DFT results

Ta2Ga3 [P-1, triclinic] / PET-MAD-S 1.6 (machine-learned potential) / volume 16.3 Å³/atom
MgZnSnO4 [Cm, monoclinic] / DFT-r2SCAN (remark: doubtful: two programs disagree under PBEsol) / volume 12.7 Å³/atom
MgHgZn2S4 [I-42m, tetragonal] / DFT-r2SCAN / volume 21.8 Å³/atom
MgLaFe2Sb2 [P-3m1, trigonal] / WC (remark: doubtful) / volume 20.7 Å³/atom